{"formula": "RuTi", "sg": "Pm-3m, #221", "case": "diffusion of interstitial chlorine", "xc": "r2SCAN+rVV10 on rescaled r2SCAN geometries", "remark": "not checked against measurements", "migration barrier for diffusion in three dimensions (without zero-point energy) [eV]": 1.29, "migration barrier for diffusion in three dimensions (with zero-point energy from r2SCAN) [eV]": 1.27}
{"formula": "Os", "sg": "P63/mmc, #194", "case": "diffusion of interstitial fluorine", "xc": "RPBE on rescaled r2SCAN geometries", "remark": "not checked against measurements; reaching this path from the most stable site may cost more", "migration barrier for diffusion in three dimensions (without zero-point energy) [eV]": 1.22, "migration barrier for diffusion in three dimensions (with zero-point energy from r2SCAN) [eV]": 1.19}